Computed values

1. aluminium nitride, silicon-for-aluminum substitution complexed with a vacancy on the nitrogen sublattice, charge -3, spin 1/2, about Cs symmetry, nucleus: Al with 4 N at 1.81 to 1.93 Å, 3.24 Å from the atom with the most spin, mean of 2 alike: DD-PBE0 on HSE06 geometries quadrupole coupling constant CQ(²⁷Al) -9.43 MHz, integrated spin magnetization in the atom's Voronoi volume -0.001 electrons